At the DFT-r2SCAN level, VFe14Al (Pm-3m) shows a net magnetization of 2.06 Bohr magnetons per atom.
According to DFT-r2SCAN, the (110) surface of BaHg (Pm-3m) has a vacuum work function of 2.49 eV.
At the HSEsol level, Cu8Mg4Ge4PTe15 (Cm, No. 8) shows a mean atomic volume of 27.0 Å³ per atom.
At the r2SCAN+rVV10 level, La3RhSn2 intermetallic (Pnma, No. 62) shows a shear modulus μ of 20 GPa and a Young's modulus of elasticity of 52 GPa.